Computed values

Q: What does r²SCAN give for TiSn3S8 (R-3m, No. 166) (remark: doubtful: it includes the strain energy of another functional's geometry)?
A: The ΔEf is -0.7 eV atom⁻¹.